Calculated properties

hexagonal niobium germanide NbGe2 (P6_222, No. 180) by PBE → volume 16 Å³/atom
orthorhombic CoGeNiSi (Pmn2_1, No. 31) by PET-OMat-S (machine-learned potential) → volume 13 Å³/atom